Calculated properties

## PtRu2GaAl2 (Cmmm, orthorhombic), (100) surface plane, film 6.4 angstroms in thickness
DFT (PBEsol) results
remark: doubtful: it includes the strain energy of another functional's geometry
surface energy γ: 2.25 J m⁻²

## Ti3VCN (Imm2, orthorhombic), (100) surface plane, film 4.1 angstroms in thickness
optB88-vdW results
remark: doubtful: it includes the strain energy of another functional's geometry
surface energy γ: 2.27 J m⁻²

## fluorite-type CoSi2, (111) surface plane, film 12.3 angstroms in thickness
optB86b-vdW results
remark: doubtful: it includes the strain energy of another functional's geometry
surface energy γ: 1.78 J m⁻²

## NbNiAl2 (I-4m2, tetragonal), (100) surface plane, film 7.6 angstroms in thickness
DFT (PBEsol) results
remark: doubtful: it includes the strain energy of another functional's geometry
surface energy γ: 1.99 J m⁻²

## In5P4As (Imm2), (100) surface, 4.2 Å film
DFT (PBEsol) results
remark: doubtful: it includes the strain energy of another functional's geometry
surface energy γ: 0.56 J m⁻²

## simple cubic Ge (Pm-3m, cubic), (001) surface plane, film 16.3 angstroms in thickness
DFT (r2SCAN) results
surface energy γ: 0.43 J m⁻²
experimental value: Ge (Fd-3m): surface energy 1.06 J/m² ({111} implied)

## Y2O3 (Pccn, orthorhombic), (010) surface plane, film 6.1 angstroms in thickness
DFT (r2SCAN) results
surface energy γ: 1.07 J m⁻²
experimental value: Y2O3 (cubic, Ia-3): mean surface energy 1.66 J/m² (surface enthalpy)

## alpha-Bi, (10-11) surface plane, film 14.8 angstroms in thickness
SevenNet-0 (machine-learned potential) results
surface energy γ: 0.19 J m⁻²
experimental value: Bi (phase not stated): mean surface energy 0.501 J/m² (509 to 518 K)